Simulation summary

Q: What does r²SCAN give for hexagonal YMn3CoB (space group P6/mmm)?
A: The ΔHf is -0.18 eV per atom.

Task: estimate the r²SCAN result for LiCo7 (space group Im-3m).
Answer: largest local moment 2.06 μ_B, magnetisation μ0M 1.73 T, magnitude of the spin polarization at the Fermi level 59 % and lowest energy among non-FM spin configurations, referenced to FM 186 meV per magnetic atom

Q: What does r²SCAN give for orthorhombic Zr5Nb3Cd3Al3 (space group Pmm2)?
A: The ΔHf is -0.24 eV per atom.

Task: estimate the r²SCAN+U result for monoclinic LaMn2TaO6 (space group P21).
Answer: min(donor d weight at VB edge, acceptor d weight at CB edge) 49 %

Q: What does r²SCAN give for LaMgAs2 (space group P4/nmm) (no spin)?
A: The ρ_calc is 5.42 g/cm3, the energy of cohesion is 3.93 eV per atom and the DOS at EF is 0.27 per eV per atom.

Task: estimate the r²SCAN result for tetragonal LiNiRhGa4 (space group P4/mmm).
Answer: atomic volume 14.1 Å3/atom

Q: What does r²SCAN give for orthorhombic Fe2Se3 (space group Cmc21)?
A: The ρ_calc is 4.72 g/cm3 and the energy of cohesion is 3.69 eV per atom.

Task: estimate the r²SCAN result for orthorhombic Sc2GaAl (space group Amm2).
Answer: atomic volume 19.8 Å3/atom

Q: What does a study of an altermagnet's splitting in HSE06 (with r²SCAN's k-mesh correction) give for CoRhO(PO4) (space group C2/c) (remark: from a coarse k-mesh)?
A: The HSE06 mean altermagnetic band splitting is 0.087 eV.

Task: estimate the r²SCAN result for orthorhombic V2As (space group Pmmn).
Answer: atomic volume 14.4 Å3/atom

Task: estimate the HSE06 result for Na2PdH3 (space group Fmm2).
Answer: ΔHf -0.31 eV per atom

Q: What does r²SCAN give for cubic Tl2AgPdF6 (space group Fm-3m)?
A: The computed energy gap is 0.00 eV.